Calculated properties

GGA-PBEsol predicts that Al3Cu4 (I4/mmm) (uniaxial strain ε = -0.5% along [001]) has a mean atomic volume of 13 Å^3/atom. r²SCAN predicts that CdAg3 (P63/mmc) (biaxial ε_∥ = -1.5%, (0001) plane) has a D(E) averaged from about 0.2 eV below to about 0.2 eV above E_F of 0.231 states/eV per atom, an E(ε) − E(0) of 2.551 meV per atom and an average in-plane stress (tensile positive) of -2.067 GPa. optB88-vdW predicts that Rb2LiCdF6 (Fm-3m) (biaxial ε_∥ = -0.5%, (001) plane) has a D(E) averaged from about 0.2 eV below to about 0.2 eV above E_F of 0.850 states/eV per atom, an E(ε) − E(0) of 0.522 meV per atom and an average in-plane stress (tensile positive) of -0.506 GPa. HSE predicts that rock-salt LaN (Fm-3m) has a computed direct band gap of 0.726 eV, a shear modulus (VRH average) of 76.93 GPa, a Hill Young's modulus E_H of 194.0 GPa, an elastic constant C11 of 230.4 GPa, an elastic constant C12 of 87.85 GPa and an elastic constant C44 of 80.95 GPa. LDA gives CoNi12Au3 (P4/mmm) (remark: doubtful: it includes the strain energy of another functional's geometry) an E_f of 0.1 eV atom⁻¹. GGA-PBEsol predicts that Hf5ZrSe8 (P1) (uniaxial strain ε = -1% along [001]) has a mean atomic volume of 21 Å^3/atom. PET-OMAD-S (machine-learned potential) gives SnGe5N8 (F-43m) (in the SnSi5N8 lattice) a shear modulus (VRH average) of 163.8 GPa, a Hill Young's modulus E_H of 433.4 GPa, an elastic constant C11 of 539.2 GPa, an elastic constant C12 of 343.4 GPa, an elastic constant C44 of 231.3 GPa and a ν_H of 0.323. GW (G0W0@HSE06) predicts that PbSe (I-43m) has a computed band gap E_g of 3.5 eV. When PbSe (Fm-3m) is measured, the band gap is 0.28 eV (300 K). MGGAC gives Cs2CrClBr5 (I4mm) (ferromagnetic (001) planes stacked antiferromagnetically) a net spin moment of 0.0 μB/atom. PBE0 gives HfS2Br2 (C2/m) a computed direct band gap of 3.339 eV. r²SCAN gives Sc3TlO (Pm-3m) a mean atomic volume of 18 Å^3/atom. LDA predicts that NbNiAs (P-62m) has a D(E) averaged from about 0.2 eV below to about 0.2 eV above E_F of 0.622 states/eV per atom, a shear modulus (VRH average) of 78.55 GPa, a Hill Young's modulus E_H of 210.4 GPa, an elastic constant C11 of 321.5 GPa, an elastic constant C12 of 138.6 GPa and an elastic constant C13 of 193.8 GPa. GGA-PBEsol gives CrPt5 (Pm) (+2.4% uniaxial strain along [010], other dimensions held) a mean nearest-neighbor separation of 2.677 angstrom, a smallest first-neighbour distance of platinum of 2.630 angstrom and a longest center-to-vertex distance in the Pt coordination polyhedron of 2.892 angstrom. WC gives SrCd2InGe (I4mm) (remark: doubtful: it includes the strain energy of another functional's geometry) an E_f of -0.4 eV atom⁻¹. PBE0 predicts that Sn4Ge4SeSTe6 (Pm) (biaxial ε_∥ = -1%, (001) plane) has a computed band gap E_g of 1.0 eV. PBE+U predicts that Li4Eu4GaSn3 (P63mc) has an E_f of -0.4 eV atom⁻¹. PET-OMat-S (machine-learned potential) gives ZnCN2 (P63/mmc) an E_f of -0.1 eV atom⁻¹. r2SCAN+D4 gives C12H12Br2Cl2CuN2 (P-1) a largest atomic spin magnetic moment of 0.546 μ_B. MACE-MPA-0 (machine-learned potential) predicts that MoWPt6Ge8 (R3) has an elastic constant C44 of 34.94 GPa, a ν_H of 0.434, a polycrystalline longitudinal elastic wave velocity v_l of 3.265 km s⁻¹, a S-wave velocity of the polycrystalline material of 1.115 km s⁻¹ and a θ_D from the mean sound velocity of 150.5 K. r²SCAN predicts that Bi3SbS3 (P21/m) (biaxial ε_∥ = -2%, (100) plane) has a computed direct band gap of 0.985 eV. MACE-MPA-0 (machine-learned potential) predicts that Ag2O3 (Fdd2) (biaxial ε_∥ = -1%, (100) plane) has an E(ε) − E(0) of 0.818 meV per atom and an average in-plane stress (tensile positive) of -1.009 GPa. r²SCAN predicts that ZnPbO3 (R32) (R32 order with 71% unlike pairs) has a relative energy vs. R3c ordering of 32.45 meV per atom. TPSS gives Ge2H6O2S (Cmcm) (-2.25% uniaxial strain along [010]) a CBM effective mass of 0.82 m_e. r²SCAN predicts that Cd3PbTe4 (Pm-3m) has a ν_H of 0.297, a polycrystalline longitudinal elastic wave velocity v_l of 3.317 km s⁻¹, a S-wave velocity of the polycrystalline material of 1.782 km s⁻¹ and a θ_D from the mean sound velocity of 191.1 K.